Simulation summary

Crystal & Symmetry & System & Method & Wave-like tunneling fraction of κ$_L$ at room temperature from the Boltzmann transport equation with a machine learning potential [%] & 4-phonon scattering normalised by total scattering for heat-transporting modes at room temperature (phonon Boltzmann equation, MLFF) [%] & Λ$_{50}$ at room temperature (phonon BTE, MLIP) [nm] & Lattice thermal conductivity κ$_a$ at room temperature (Boltzmann transport, ML potential) [W m⁻¹ K⁻¹] & b-axis lattice thermal conductivity at room temperature (machine-learned interatomic potential, phonon BTE) [W m⁻¹ K⁻¹] & κ$_L$ along c at room temperature (MLIP-BTE) [W m⁻¹ K⁻¹] \\
\hline
hafnium triselenide & P2$_1$/m, no. 11 & temperature: 300 & Boltzmann equation in PET-MAD, on a structure that the potential relaxed and DFT didn't & 2.76 & 11.2 & 36.2 & 3.40 & 7.06 & 0.41 \\
boron arsenate & I$\bar{4}$, no. 82 & temperature: 300 & Boltzmann equation in PET-MAD, on a structure that the potential relaxed and DFT didn't & 0.22 & 11.1 & 70.9 & 42.98 & 42.98 & 33.74 \\